Computed values

* amorphous In-Ga oxide (In:Ga = 1:5), O atom (neighbours Ga at 1.86 Å (which has 4 O), Ga at 1.92 Å (5 O), In at 2.12 Å (5 O); 3.59 Å from the defect) at an O vacancy (charge 0; the missing O was bonded to 1 In and 2 Ga; nearest metals Ga at 1.5 Å, In at 1.8 Å, Ga at 2.3 Å, Ga at 3.2 Å and Ga at 3.4 Å), 1 eV broadening, energy scale calibrated to ZnO's measured peak: r2SCAN with half a core hole (remark: not checked against measurements; a learned potential made the glass) O K-edge XAS peak cross-section (1st of 2 peaks) 1.02 Mb, peak absorption cross section at the oxygen K edge (2nd peak out of 2) 1.30 Mb
* amorphous oxide with a metal composition of In:Ga:Zn = 1:4:1, O atom (neighbours Ga at 1.81 Å (which has 4 O), Zn at 1.94 Å (4 O), In at 2.01 Å (5 O)), pristine structure from quench run 3, 1 eV line broadening, absolute energy scale set by the measured peak of ZnO: r2SCAN with half a core hole (remark: not checked against measurements; a learned potential made the glass) O K-edge XAS peak cross-section (1st of 2 peaks) 0.98 Mb, peak absorption cross section at the oxygen K edge (2nd peak out of 2) 0.90 Mb
* amorphous Ga-Zn-O with Ga:Zn = 1:1, O atom (neighbours Ga at 1.82 Å (which has 4 O), Ga at 1.93 Å (5 O), Zn at 2.01 Å (4 O); 1.91 Å from the defect) at an O vacancy (charge +2; the missing O was bonded to 2 Ga and 1 Zn; nearest metals Zn at 2.1 Å, Ga at 2.1 Å, Ga at 2.5 Å, Ga at 3.1 Å and Ga at 3.7 Å), broadened by 1 eV, energy scale aligned to the experimental peak of ZnO: LAK with a full core hole on r2SCAN geometries (remark: not checked against measurements; a learned potential made the glass; includes a lasting rearrangement of the glass) O K-edge XAS peak cross-section (1st of 2 peaks) 1.18 Mb, peak absorption cross section at the oxygen K edge (2nd peak out of 2) 0.47 Mb
* amorphous Ga-Zn oxide (Ga:Zn = 1:2), O atom (neighbours Ga at 1.83 Å (which has 4 O), Zn at 1.99 Å (4 O), Zn at 2.12 Å (4 O), Zn at 2.13 Å (5 O)), defect-free, quenched sample 2, 1 eV broadening, energy scale calibrated to ZnO's measured peak: r2SCAN with a full core hole (remark: not checked against measurements; a learned potential made the glass) O K-edge XAS peak cross-section (1st of 3 peaks) 0.95 Mb, peak absorption cross section at the oxygen K edge (2nd peak out of 3) 1.04 Mb, absolute height of the 3rd of 3 oxygen K-edge absorption peaks 0.41 Mb
* amorphous In-Ga-Zn oxide (In:Ga:Zn = 1:1:4), O atom (neighbours Ga at 1.88 Å (which has 4 O), Zn at 2.00 Å (4 O), In at 2.21 Å (6 O), Zn at 2.35 Å (4 O)), defect-free, quenched sample 6, 1 eV broadening, energy scale calibrated to ZnO's measured peak: r2SCAN with half a core hole (remark: not checked against measurements; a learned potential made the glass) O K-edge XAS peak cross-section (1st of 4 peaks) 1.27 Mb, peak absorption cross section at the oxygen K edge (2nd peak out of 4) 0.79 Mb, absolute height of the 3rd of 4 oxygen K-edge absorption peaks 0.48 Mb, O K-edge NEXAFS peak height (absolute cross section, 4th of 4 peaks) 0.54 Mb
* amorphous Ga₂O₃, O atom (neighbours Ga at 1.83 Å (which has 4 O), Ga at 1.89 Å (4 O), Ga at 1.94 Å (5 O)), pristine structure from quench run 6, 1 eV line broadening, absolute energy scale set by the measured peak of ZnO: LAK with a full core hole on r2SCAN geometries (remark: not checked against measurements; a learned potential made the glass) O K-edge XAS peak cross-section (1st of 2 peaks) 1.27 Mb, peak absorption cross section at the oxygen K edge (2nd peak out of 2) 1.01 Mb
* amorphous oxide with a metal composition of In:Ga:Zn = 10:1:1, O atom (neighbours In at 2.04 Å (which has 5 O), In at 2.07 Å (5 O), In at 2.10 Å (5 O)), pristine structure from quench run 4, 1 eV line broadening, absolute energy scale set by the measured peak of ZnO: r2SCAN with a full core hole (remark: not checked against measurements; a learned potential made the glass) O K-edge XAS peak cross-section (1st of 3 peaks) 0.88 Mb, peak absorption cross section at the oxygen K edge (2nd peak out of 3) 0.84 Mb, absolute height of the 3rd of 3 oxygen K-edge absorption peaks 0.35 Mb
* amorphous oxide with a metal composition of In:Ga:Zn = 2:2:1, O atom (neighbours Ga at 1.96 Å (which has 4 O), Zn at 2.01 Å (4 O), Zn at 2.09 Å (4 O), In at 2.14 Å (5 O)), pristine structure from quench run 5, 1 eV line broadening, absolute energy scale set by the measured peak of ZnO: r2SCAN with half a core hole (remark: not checked against measurements; a learned potential made the glass) O K-edge XAS peak cross-section (1st of 3 peaks) 1.65 Mb, peak absorption cross section at the oxygen K edge (2nd peak out of 3) 1.10 Mb, absolute height of the 3rd of 3 oxygen K-edge absorption peaks 0.42 Mb